First-principles data

CoRb3O4 (space group #44) was studied in r2SCAN+U, where its me* (DOS) equals 7.0 m_e, its CB effective density of states at room temperature equals 4.6e+20 per cm³, its energy separation between the two lowest conduction bands equals 0.16 eV, its valence-band hole effective mass equals 5.4 m_e, its mh* (DOS) equals 5.4 m_e and its valence-band effective DOS at room temperature equals 3.1e+20 per cm³.
Within r2SCAN+rVV10, GaLi4Br5 (space group #156) is found to have a me* (DOS) of 2.3 m_e, a CB effective density of states at room temperature of 8.5e+19 per cm³, an energy separation between the two lowest conduction bands of 0.59 eV, a valence-band hole effective mass of 7.4 m_e, a mh* (DOS) of 5.7 m_e and a valence-band effective DOS at room temperature of 3.4e+20 per cm³.
Within r2SCAN+rVV10, C10H26Cl2MgN6O8 (space group #2) is found to have a me* (DOS) of 5.9 m_e, a CB effective density of states at room temperature of 3.6e+20 per cm³, an energy separation between the two lowest conduction bands of 0.37 eV, a valence-band hole effective mass of 6.5 m_e, a mh* (DOS) of 9.7 m_e and a valence-band effective DOS at room temperature of 7.6e+20 per cm³.
CaK3Rb3Br8 (space group #166) was studied in r2SCAN+rVV10, where its me* (DOS) equals 0.41 m_e, its CB effective density of states at room temperature equals 6.5e+18 per cm³, its energy separation between the two lowest conduction bands equals 0.93 eV, its valence-band hole effective mass equals 6.4 m_e, its mh* (DOS) equals 8.1 m_e and its valence-band effective DOS at room temperature equals 5.8e+20 per cm³.
NiAgF6 (space group #148) was studied in r2SCAN+U, where its me* (DOS) equals 7.4 m_e, its CB effective density of states at room temperature equals 5e+20 per cm³, its energy of the next same-spin conduction band above the lowest conduction band equals 0.00 eV, its energy distance to the bottom of the conduction band of opposite spin equals 0.00 eV, its valence-band hole effective mass equals 2.4 m_e and its mh* (DOS) equals 4.7 m_e.
Within r2SCAN meta-GGA, ZnLaF5 (space group #15) is found to have a me* (DOS) of 0.95 m_e, a CB effective density of states at room temperature of 2.3e+19 per cm³, an energy separation between the two lowest conduction bands of 0.08 eV, a valence-band hole effective mass of 1.6 m_e, a mh* (DOS) of 5.1 m_e and a valence-band effective DOS at room temperature of 2.9e+20 per cm³.
Ba2BN2H (space group #62) was studied in r2SCAN meta-GGA, where its me* (DOS) equals 1.1 m_e, its CB effective density of states at room temperature equals 2.8e+19 per cm³, its energy separation between the two lowest conduction bands equals 0.23 eV, its valence-band hole effective mass equals 2.0 m_e, its mh* (DOS) equals 2.4 m_e and its valence-band effective DOS at room temperature equals 9.2e+19 per cm³.
Within r2SCAN+rVV10, AgBr2Cl (space group #8) is found to have a me* (DOS) of 1.0 m_e, a CB effective density of states at room temperature of 2.5e+19 per cm³, an energy separation between the two lowest conduction bands of 3.70 eV, a valence-band hole effective mass of 1.1 m_e, a mh* (DOS) of 1.6 m_e and a valence-band effective DOS at room temperature of 4.9e+19 per cm³.